## cubic Mg₃CdTe₄ (magnesium cadmium telluride) (space group No. 215), Ni_{Cd}, ordered alloy
r2SCAN+rVV10 results
r_min(Ni–Te), charge state q = 0: 2.60 angstrom
Δr(Ni) from the lattice site, q = 0: 0.13 angstrom
r_min(Ni–Te), charge state q = -1: 2.59 angstrom
Δr(Ni) from the lattice site, q = -1: 0.05 angstrom